Computed values

With DFT-HSE06, we obtain for TaBi2YO7 (Imma) a theoretical band gap of 3.37 eV.
With DFT-r2SCAN, we obtain for Sn4InPd3La2 (P-4m2) an optical reflectivity R at 450 nm of 49 %, an optical reflectivity R at 550 nm of 52 %, an optical reflectivity R at 633 nm of 54 % and an optical reflectivity R at 650 nm of 54 %.
With r2SCAN+U+rVV10 shifted to the HSE06 gap, we obtain for CoBe2Br6 (C2/c) a refractive index extrapolated to infinite wavelength of 1.84, a high-frequency relative permittivity of 3.39, an index of refraction n for 589 nm light of 1.88, a Δn(λ → ∞) of 0.016, a birefringence at a wavelength of 589 nm of 0.017 and an Abbe number of 31.
With DFT-HSE06, we obtain for Cu3PSe2S2 (Pmn2_1) a theoretical band gap of 1.58 eV.